Computed values

* monoclinic Ir2 Ni2 V1 [No. 12]: r2SCAN mean distance from the Ir site to its 12 nearest neighbours 2.611 Å
* IrAl3 [P2/c]: r2SCAN mean distance from the Ir site to its 12 nearest neighbours 2.739 Å
* Ir3Al5 [P2/m]: r2SCAN mean distance from the Ir site to its 12 nearest neighbours 2.746 Å
* NbIr [P2/m]: r2SCAN mean distance from the Ir site to its 12 nearest neighbours 2.822 Å